Simulation summary

Q: What does strained cells' stresses (r²SCAN) give for GaLiSTe [Pna21] (temperature: 600, bands: hse06, carriers: electrons, doping: 19)?
A: The longitudinal modulus used as AMSET input is 59 GPa.